Calculated properties

| Compound | Case | Functional | Remark | ¹⁷O quadrupole coupling constant (C_Q) [MHz] |
|---|---|---|---|---|
| low-density amorphous InGaZnO<sub>4</sub> (4.75 g/cm³) | O atom (bonded to 2 In, 1 Ga and 1 Zn; 3.48 Å from the defect) at interstitial H (charge -1; as H on metal; nearest metals In at 1.9 Å, In at 1.9 Å, Ga at 3.2 Å, Ga at 3.2 Å and Zn at 3.3 Å) | HSE06 on r²SCAN geometries | such values missed their lab check; a learned potential made the glass; usually not the lowest form at this charge; includes a lasting rearrangement of the glass | -2.34 |